Simulation summary

formula, space group, functional, remark, maximum zone-center phonon frequency (no LO-TO splitting) [cm⁻¹]
In2AlP2Sb, Imm2, DFT-PBEsol, without LO-TO splitting, 367